Within DFT-r2SCAN, dibarium stannate in P2<sub>1</sub>/m (at 4 GPa) is found to have a lowest optical phonon frequency at Γ (imaginary shown as negative) of -54.20 cm^-1, a direction-averaged optical dielectric constant of 3.533 and a static refractive index n(0) averaged over directions of 1.880. Ge1 Hg1 Sr2 in Fm-3m was studied in DFT-r2SCAN (remark: without LO-TO splitting), where its maximum zone-center phonon frequency (no LO-TO splitting) equals 122 cm^-1. Ba1 Ge2 Ni1 Rh1 in I-4m2 was studied in DFT-PBEsol, where its ρλ figure of merit for basal-plane transport equals 13.78 10⁻¹⁶ Ω m², its c-axis resistivity scaling figure of merit (ρ<sub>0λ</sub>) equals 24.68 10⁻¹⁶ Ω m², its Hill-averaged Poisson ratio equals 0.315, its isotropic aggregate V<sub>P</sub> equals 3.817 km s⁻¹, its polycrystalline shear wave velocity equals 1.984 km s⁻¹ and its θ<sub>D</sub>^el equals 243.2 K. Within Stillinger-Weber (force field), S3 Se2 Te1 Zn6 in P3m1 (+1.5% biaxial strain in the (0001) plane) is found to have a lowest optical phonon frequency at Γ (imaginary shown as negative) of 39.26 cm^-1. Within SOGGA, Li3 Tl1 in Fm-3m (at 4.5 GPa) (remark: without LO-TO splitting) is found to have a maximum zone-center phonon frequency (no LO-TO splitting) of 411 cm^-1. Within DFT-PBEsol, Nb3Zn in Pm-3m is found to have a D(E) averaged from about 0.2 eV below to about 0.2 eV above E<sub>F</sub> of 1.241 states/eV per atom, an unscreened plasma energy averaged over polarisation directions of 6.588 eV and a product of resistivity and electron mean free path, averaged over directions of 5.827 10⁻¹⁶ Ω m². Within DFT (LDA), Co1 Ge4 Pd1 in R-3m (-3% biaxial strain in the (0001) plane) is found to have a theoretical energy band gap of 0.00 eV. Within DFT-PBEsol, Ge1 Li1 Os1 V1 in F-43m is found to have an E<sub>f</sub> of -0.33 eV/atom. Within DFT-r2SCAN, Cd1 Mg1 S1 Se2 Zn1 in C2 is found to have a ρ<sub>calc</sub> of 4.401 g/cm3, an average nearest-neighbour interatomic distance of 2.463 Å, a unit cell dimension a of 5.807 Å, a length of lattice vector b of 17.57 Å, a unit cell dimension c of 5.801 Å and a conventional unit-cell parameter β of 90.14 degrees. Cu5 Fe4 in I4/mmm was studied in PBEsol+SOC, where its D(E) averaged from about 0.2 eV below to about 0.2 eV above E<sub>F</sub> equals 0.651 states/eV per atom, its maximum site-projected spin moment equals 2.426 μ_B and its maximum on-site orbital magnetic moment (absolute value) equals 0.048 μ_B. As2 Ga1 In5 Sb4 in P3m1 was studied in DFT-PBEsol, where its c<sub>44</sub> equals 18.97 GPa, its Hill-averaged Poisson ratio equals 0.293, its calculated Vickers hardness (empirical relation) equals 3.371 GPa, its isotropic aggregate V<sub>P</sub> equals 3.683 km s⁻¹, its polycrystalline shear wave velocity equals 1.994 km s⁻¹ and its θ<sub>D</sub>^el equals 209.6 K. Within DFT-PBEsol, CaIrAl4Si2 in P4/mmm is found to have an electron-phonon resistivity at 300 K of 29.3 micro-ohm cm.